Calculated properties

chalcopyrite silver selenogallate [I-42d, #122], point defect Ge_Se, 1 in every 16 substituted by HISS -> computed maximum gap around the Fermi energy 1.219 eV, computed highest occupied to lowest unoccupied eigenvalue gap 1.219 eV; vs expt.: undoped AgGaSe2 (I-42d): band gap = 1.83 eV (direct)
PdPt3Ge2 [Pmc21], neutral Pt vacancy (site 1 of 3), 24-atom cell, from the pure elements by MS0 (remark: doubtful: it includes the strain energy of another functional's geometry) -> formation enthalpy 0.91 eV
LaYInGa(110) slab [P4mm, #99], thickness t = 10.4 Å by optPBE-vdW -> D(E) averaged from about 0.2 eV below to about 0.2 eV above E_F 0.923 states/eV per atom
TaPtCuZn [F-43m, #216] by HISS -> D(E) averaged from about 0.4 eV below to about 0.4 eV above E_F 0.235 states/eV per atom
NbMoN(101) slab [P4/nmm, #129], thickness t = 11.4 Å by r²SCAN+SOC (remark: doubtful: it includes the strain energy of another functional's geometry) -> surface energy σ 3.35 J m⁻²
CaIrPtSi2(100) slab [P4/nmm, #129], thickness t = 8.2 Å by r²SCAN+SOC -> D(E) averaged from about 0.2 eV below to about 0.2 eV above E_F 0.496 states/eV per atom
Al5P4Sb [Cm] by r2SCAN meta-GGA -> length of lattice vector a 13.15 Å, unit-cell parameter b 3.967 Å, lattice parameter c 9.723 Å
MnAgIn2S4 [I-42m, #121] by vdW-DF2 (remark: doubtful: it includes the strain energy of another functional's geometry) -> heat of formation -0.56 eV/atom
iron monosilicide [Pm-3m, #221], point defect Ag_Fe, Ag doping level: 6.25% by r2SCAN meta-GGA -> length of lattice vector a 2.757 Å, average distance from the dopant site to its 8 nearest neighbors 2.487 Å, relative change in volume per atom 3.346 %
Ti3Sb [I4/mmm, #139], point defect Si_Sb, 1 in every 9 substituted by r2SCAN meta-GGA (remark: doubtful) -> cell spin magnetic moment 7.779 μ_B
Hf4MoWSi4 [P4/m, #83] by r2SCAN meta-GGA -> D(E) averaged from about 0.4 eV below to about 0.4 eV above E_F 0.317 states/eV per atom, Hill-averaged shear modulus G_H 121.6 GPa, Young's modulus E in the Hill approximation 299.8 GPa, mixing enthalpy with respect to P4/mbm Hf2WSi2 and P4/mbm Hf2MoSi2 -0.189 meV per atom, isotropic Poisson ratio (VRH) 0.233, v_L (polycrystal) 5.608 km/s
Ca2AgAl7 [P-4m2, #115], point defect Cd_Ag, 1 in every 4 substituted by HSE06 hybrid DFT -> substitution energy 0.22 eV
PtPd8Sn2 [Immm, #71] by MACE-MPA-0 (machine-learned potential) -> Hill-averaged shear modulus G_H 41.90 GPa, Young's modulus E in the Hill approximation 114.7 GPa, isotropic Poisson ratio (VRH) 0.369, v_L (polycrystal) 4.192 km/s, shear sound speed (polycrystalline) 1.911 km/s, Debye temperature Θ_D from the average sound velocity 249.9 K
Hf2AsP(11-20) slab [R3m, #160], thickness t = 10.9 Å by r2SCAN meta-GGA -> surface energy σ 1.87 J m⁻²
InGaP2(010) slab [Cm, #8], thickness t = 4.0 Å by HISS -> IP 6.19 eV
SrMg4Y3 [P4/mmm, #123] by MS0 -> D(E) averaged from about 0.4 eV below to about 0.4 eV above E_F 0.909 states/eV per atom
1T-zirconium(IV) telluride, point defect Ca_Zr, 1 in every 9 substituted by r²SCAN+rVV10 -> length of lattice vector a 4.032 Å, lattice parameter c 6.652 Å, average distance from the dopant site to its 6 nearest neighbors 3.052 Å, relative change in volume per atom 1.242 %
Na3SmBr6 [R-3, #148] by LDA (VWN) -> D(E) averaged from about 0.4 eV below to about 0.4 eV above E_F 0.867 states/eV per atom, spin polarization ratio near the Fermi energy 98.03 %, largest local magnetic moment (spin contribution) 5.253 μ_B
Zn5Cd3S2Se4Te2 [Cm, #8] by HSE06 hybrid DFT -> computed band gap 1.39 eV
Tl2ReCl6 [Fm-3m] by DFT-LDA (remark: not the ground state) -> largest local magnetic moment (spin contribution) 2.056 μ_B
VPt2SSe5 [Cm], sheet, 1 layer by HSE06+D3(BJ) -> largest local magnetic moment (spin contribution) 1.247 μ_B
Mg5ZnIn2 [C2/m, #12], neutral point defect In_Mg (next to 4 In, 6 Mg and 2 Zn), 32-atom host supercell by r2SCAN meta-GGA -> D(E) averaged from about 0.4 eV below to about 0.4 eV above E_F 0.357 states/eV per atom
BaSr3Pd [Pm-3m, #221], neutral point defect V_Pd, 35-atom supercell, referenced to the pure elements by r2SCAN meta-GGA -> formation enthalpy 1.20 eV
Ni4AgIn [F-43m, #216], neutral point defect V_Ag, 24-atom supercell, referenced to the pure elements by SOGGA (remark: not the ground state; doubtful: it includes the strain energy of another functional's geometry) -> formation enthalpy 1.52 eV
GeSi9C2 [Pmm2, #25], neutral point defect V_Si (site 6 of 9), 48-atom host supercell by r²SCAN+D3(BJ)-ATM -> D(E) averaged from about 0.4 eV below to about 0.4 eV above E_F 0.092 states/eV per atom
Rb2AgAuH6(100) slab [I4/mmm, #139], thickness t = 8.7 Å by LAK -> EA 1.99 eV
LaCo2As2(101) slab [I4/mmm, #139], thickness t = 11.2 Å by WC -> D(E) averaged from about 0.2 eV below to about 0.2 eV above E_F 0.631 states/eV per atom, spin polarization ratio near the Fermi energy 6.66 %, largest local magnetic moment (spin contribution) 0.769 μ_B
ScPd3Au3 [R-3, #148] by DFT (PBEsol) -> D(E) averaged from about 0.4 eV below to about 0.4 eV above E_F 0.491 states/eV per atom, Hill-averaged shear modulus G_H 46.77 GPa, Young's modulus E in the Hill approximation 128.4 GPa, C11 249.8 GPa, C12 140.5 GPa, C13 119.5 GPa
Mn2Ga2S5 [P-3m1, #164], neutral point defect V_Ga, 36-atom supercell, referenced to the pure elements by rVV10 (remark: not the ground state) -> formation enthalpy 1.35 eV
Hf3Zr2Ge3 [P63/mcm], Ti substituting for Zr, 1 in 8 by DFT (PBEsol) -> substitution energy -0.05 eV
CsUAgSe3(110) slab [Cmcm, #63], thickness t = 8.1 Å by MACE-MPA-0 (machine-learned potential) -> surface energy σ 0.40 J m⁻²
MgPt4PdSb [P4/mmm, #123], neutral point defect V_Mg, 28-atom supercell, referenced to the pure elements by MS-PBEl (remark: doubtful: it includes the strain energy of another functional's geometry) -> formation enthalpy 3.93 eV